With rev-vdW-DF2, we obtain for the band of the free O-H stretch of hydrogen-bonded OH2 bonded to Hf (3 modes per cell) on OH-covered monoclinic HfO2(-111) (2.3 terminal OH nm⁻², 2.3 bridging OH nm⁻², 2.3 H2O nm⁻²) (1.3 nm² cell) (remark: not checked against measurements) an infrared intensity per cell for polarization perpendicular to the surface of 0.2 km/mol. With GGA-PBEsol, we obtain for the band of the bend of SiH bonded to three Si (10 modes per cell) at the reacting site before the step Si-H* + SiMe3(NMe2) → Si-SiMe3* + HNMe2 on fully H-covered Si(111) surface (one terminal H per first-layer Si) (1.2 nm² cell) (remark: not checked against measurements; rough, from few k-points) an infrared intensity per cell, sum of the two in-plane polarizations of 3100 km/mol. With r2SCAN+rVV10, we obtain for the band of the O-H stretch of OH bonded to Si (the higher in wavenumber of 2 such; one mode per cell) at the reacting site after the step O-Hf(C5H5)(NMe2)2* → O-HfH(C5H5)(NMe2)* + MeN=CH2 (earlier: HfCp(NMe2)3 binds at O-H and loses NMe2 as HNMe2) on α-cristobalite SiO2(101) with 4.9 single silanols per nm² (1.6 nm² cell) (remark: not checked against measurements; the product may have lower forms) an infrared intensity per cell for polarization perpendicular to the surface of 230 km/mol. Calculations on the band of the antisymmetric deformation of CH3 bonded to Si (mixed with the antisymmetric deformation of CH3 bonded to N; 4 modes per cell) at the reacting site after the step O-H* + SiMe2(NMe2)2 → O-SiMe2(NMe2)* + HNMe2 on hydroxylated α-Al2O3(0001) surface with 15.3 bridging OH groups per nm² (1.4 nm² cell) with GGA-PBEsol (remark: not checked against measurements; the product may have lower forms; rough, from few k-points) yield an infrared intensity per cell, sum of the two in-plane polarizations of 12 km/mol. Calculations on the band of the bend of GeH bonded to three Ge (mixed with the wag of AsH2 bonded to Ge; 5 modes per cell) at the reacting site after the step AsH3(g) → AsH2* + H* (at two bonded surface atoms (bare Ge and bare Ge)) on otherwise hydrogen-terminated Ge(110) surface (1.4 nm² cell) with r2SCAN+rVV10 (remark: not checked against measurements; this method's intensities are noisy on Si and Ge, and weak ones by twofold or more; the product may have lower forms) yield an infrared intensity per cell for polarization perpendicular to the surface of 7.5 km/mol. Calculations on the band of the N-H stretch of hydrogen-bonded NH3 bonded to Ga (the 2nd highest in wavenumber of 3 such; 3 modes per cell) on GaN(0001) with a full mixed monolayer on the first-layer Ga atoms (75% NH2, 25% NH3) (1.0 nm² cell) with GGA-PBEsol (remark: not checked against measurements; the slab has an unscreened polarization field; rough, from few k-points) yield an infrared intensity per cell, sum of the two in-plane polarizations of 3900 km/mol. With rev-vdW-DF2, we obtain for the band of the bend of NH bonded to Hf and Si (one mode per cell) at the reacting site after the step N-H* + HfCp(NMe2)3 → N-Hf(C5H5)(NMe2)2* + HNMe2 on (0001)-oriented β-Si3N4 with 6.0 NH2 and 6.0 NH surface species per nm² (1.5 nm² cell) (remark: not checked against measurements; the product may have lower forms) an infrared intensity per cell for polarization perpendicular to the surface of 63 km/mol. Calculations on the band of the Si-H stretch of SiH bonded to two Ge and Si (mixed with the Si-H stretch of SiH bonded to three Ge; 2 modes per cell) at the reacting site before the step Si-H* + Hf(NMe2)4 → Si-Hf(NMe2)3* + HNMe2 on H-passivated Si0.5Ge0.5(100)-2×1 surface with one H atom per dimer atom (1.2 nm² cell) with GGA-PBEsol (remark: not checked against measurements; one random arrangement of the alloy; rough, from few k-points) yield an infrared intensity per cell, sum of the two in-plane polarizations of 58 km/mol. Calculations on the band of the Al-N stretch of NH2 bonded to Al and Hf (mixed with the motion of the slab's own bonds; one mode per cell) at the reacting site after the step N-H* + Hf(NMe2)4 → N-Hf(NMe2)3* + HNMe2 on AlN(10-10) slab with a single H adsorbed on every top-layer N and a single NH2 on every top-layer Al (0.9 nm² cell) with rev-vdW-DF2 (remark: not checked against measurements; the product may have lower forms) yield an infrared intensity per cell for polarization perpendicular to the surface of 21 km/mol. With r2SCAN+rVV10, we obtain for the band of the Ru-C stretch of CH bonded to two C and Ru (mixed with the skeletal bend at CH bonded to two C and Ru; the higher in wavenumber of 2 such; one mode per cell) at the reacting site after the step aniline → NHPh* + H* (aniline dissociates at a bond to H) on bare Ru(0001) (1.0 nm² cell) (remark: not checked against measurements; the product may have lower forms) an infrared intensity per cell for polarization perpendicular to the surface of 0.0 km/mol. Calculations on the band of the symmetric C-H stretch of CH3 bonded to C (one mode per cell) at the reacting site after the step EtSH → SEt* + H* (EtSH dissociates at a bond to H) on bare Co(0001) (0.8 nm² cell) with GGA-PBEsol (remark: not checked against measurements; the product may have lower forms) yield an infrared intensity per cell for polarization perpendicular to the surface of 3.4 km/mol.